Computed values

MoW$_4$S$_6$Te$_4$ [Cm, #8], 2D slab, 2 layers by rVV10 → effective mass of electrons 0.73 m₀
hexagonal perovskite Nb$_4$Ba$_5$O$_{15}$ by DFT (r2SCAN) → effective mass of electrons 1.00 m₀
Hf3SSe5 [Cm] by r2SCAN+D3(BJ) (remark: doubtful) → effective mass of electrons 0.51 m₀
molybdenum ditelluride [P$\bar{6}$m2, #187], 2D slab, 4 layers by DFT (PBEsol) (remark: doubtful) → effective mass of electrons 0.54 m₀
Al$_2$Ga$_2$Te$_5$Se [P1, #1] by DFT (PBEsol) → effective mass of electrons 0.22 m₀
LuInTeSe [Cm] by DFT (r2SCAN) → effective mass of electrons 0.43 m₀
RhTeBr [P2$_1$/m, #11] by DFT (LDA) (remark: doubtful: the gap is so narrow that the bands may be inverted) → effective mass of electrons 0.38 m₀
Pt3NiO8 [R-3m], sheet, 1 layer by DFT (PBEsol) → effective mass of electrons 3.36 m₀